wurtzite MgTe in P63mc, -3% biaxial strain in the (0001) plane by HSE06@PBE => calculated electronic band gap 3.2 eV [experiment: unstrained MgTe (β, wurtzite, P63mc): band gap = 3.49 eV (direct)]
GeSi5N8 in Pm by GFN1-xTB (tight binding) => calculated electronic band gap 3.9 eV